formula, case, theory, remark, transition level above valence band of 4H-SiC (+2/+1) [eV]
vacancy on an O site near the interface of SiO2 with polar-face 4H-SiC (structure model 3), "2.7 Å into the amorphous SiO2 from interface 1, the Si face, (0001), of 4H-SiC against SiO2, at a site bonded to 2 Si", TASK, one site in one model; a metastable level in HSE06; the same calculation in HSE06 missed its lab check, 0.74